First-principles data

r2SCAN run on CrNiP (Pnma, orthorhombic), (101) facet finished: surface energy σ = 1.7 J/m2
r2SCAN run on Ca4Mg3H14 (P-62m, hexagonal), (10-10) facet, differently terminated finished: surface energy σ = 0.7 J/m2
r2SCAN run on dinickel germanide (P63/mmc, hexagonal), (0001) facet, spin-paired calculation finished: surface energy σ = 1.5 J/m2
r2SCAN run on Zr3Ir (I-42m), (001) surface finished: surface energy σ = 1.8 J/m2
r2SCAN run on Dy4NiIn (F-43m, cubic), (111) facet, spin-paired calculation finished: surface energy σ = 1.1 J/m2
r2SCAN run on SrMgO2 (Pnma), (101) surface finished: surface energy σ = 1.0 J/m2
r2SCAN run on stannite copper zinc germanium sulfide (I-42m, tetragonal), (102) facet finished: surface energy σ = 0.6 J/m2
r2SCAN run on BaGaSi5O2N7 (P1, triclinic), (010) facet (remark: may be polar) finished: surface energy σ = 1.8 J/m2
r²SCAN+rVV10 run on BeGeN2 (Pna21, orthorhombic), (110) facet (remark: may be polar) finished: surface energy σ = 2.5 J/m2
r²SCAN+rVV10 run on Ba2TiS4 (Pnma), (001) surface finished: surface energy σ = 0.4 J/m2
r2SCAN run on SrAg9Al2 (I41/amd, tetragonal), (301) facet finished: surface energy σ = 1.0 J/m2
r2SCAN run on Mg4Te3Se (Pmn21, orthorhombic), (230) facet finished: surface energy σ = 0.4 J/m2
r2SCAN run on LuNiGa (Pnma), (101) surface, no spin finished: surface energy σ = 1.3 J/m2
r²SCAN+U run on ZrTi2O6 (P1, triclinic), (113) facet finished: surface energy σ = 1.2 J/m2
PBEsol run on VCr2C2 (Cmcm, orthorhombic), (001) facet, spin-paired calculation finished: surface energy σ = 2.7 J/m2
r2SCAN run on Pr4FeSn8 (Pmm2, orthorhombic), (100) facet finished: surface energy σ = 0.9 J/m2
r2SCAN run on Sr2YCu2GaO7 (Ima2), (100) surface finished: surface energy σ = 1.1 J/m2
r2SCAN run on Ta3Pd7Au2 (I4/mmm, tetragonal), (114) facet finished: surface energy σ = 2.0 J/m2
r²SCAN+rVV10 run on In2BiP (I-42d, tetragonal), (102) facet finished: surface energy σ = 0.6 J/m2
r2SCAN run on Ta2Cr2C3 (R-3m), (10-14) surface finished: surface energy σ = 2.1 J/m2
r2SCAN run on Cs2Li3GaO4 (Ibam), (001) surface finished: surface energy σ = 0.3 J/m2
r2SCAN run on HfMoN2 (P4/mmm, tetragonal), (110) facet finished: surface energy σ = 1.4 J/m2
r2SCAN run on BaAl2H8 (P4/mnc), (201) surface finished: surface energy σ = 0.2 J/m2
r2SCAN run on EuSnI4 (P21, monoclinic), (001) facet finished: surface energy σ = 0.1 J/m2